When C₃Ge₃Pb₂Si₄ (space group Cm) is calculated with r²SCAN, the atomic volume is 19 Å3/atom.
As measured, CW (P-6m2) has a work function of 3.6 eV (Richardson constant 2.7 A/cm2K2). When the δ-CW (112̄0) surface (8.8 Å thick) is calculated with GGA-PBE, the workfunction is 4.7 eV.
When the wurtzite AlN (101̄0) surface (8.1 Å thick) is calculated with GGA-PBEsol, the mean NN distance is 1.823 Å, the height difference between the highest and lowest nuclei in the film is 6.205 Å and the smallest interatomic separation is 1.770 Å.
We ran r²SCAN on the neutral Mn vacancy (V(Mn)) in MnNiP (space group P6̄2m) (27 atoms/cell) and found that its density of electronic states g(E) within roughly 0.4 eV on either side of the Fermi level is 0.490 states/eV per atom, its spin polarization near the Fermi level is -3.32 %, its total magnetic moment per cell is 24.96 μ_B and its largest single-site spin moment (m_max) is 3.287 μ_B.
Experiment gives bulk PbSnS2 (Pnma) an optical gap of 1.05 eV. We ran GGA-PBE on the (11-20) surface of PbSnS2 (space group R-3m) (8.4 Å film) and found that its calculated bandgap is 1.1 eV.
We ran GGA-PBEsol on Hg4TeS3 (space group P-43m) and found that its formation energy per atom is -0.1 eV per atom.
When Bi incorporated on the W sublattice (Bi(W)) (site 1 of 2) in MoS₈TaW₂ (space group Pmm2) (1-in-4 replacement) is calculated with PBE+D3(BJ), the cell parameter a is 3.289 Å, the b-axis length is 12.03 Å, the unit cell dimension c is 5.660 Å, the average bond length at the dopant site (6 nearest neighbors) is 2.645 Å and the per-atom volume change ΔV/V0 is 5.792 %.
As measured, VO2 (P21/c) has a work function of 4.81 eV. When the (100) surface of rutile VO2 (space group P42/mnm) (11.3 Å film) is calculated with RPBE, the workfunction is 5.6 eV.
When the MgO₃Si (100) surface (space group C2/m) (20.7 Å thick) is calculated with LDA (remark: doubtful: it includes the strain energy of another functional's geometry), the surface energy σ is 1.7 J/m^2.
We ran GGA-PBEsol on the rutile GeO₂ (100) surface (space group P4₂/mnm) (11.1 Å thick) and found that its VBM depth below vacuum is 8.3 eV.
We ran PW91 on the (010) surface of MnCoP (space group Pnma) (6.8 Å film) (remark: doubtful: it includes the strain energy of another functional's geometry) and found that its surface energy σ is 2.1 J/m^2.
We ran GGA-PBEsol on the Au₂Mn (001) surface (space group I4/mmm) (4.3 Å thick) and found that its workfunction is 4.9 eV.